[DFT-r2SCAN] Al2RuO6 in P-31m: net moment = 0.22 μB per atom
[r2SCAN+rVV10] tetragonal In₃P₂ in P4̄m2: volume = 25.7 Å³ per atom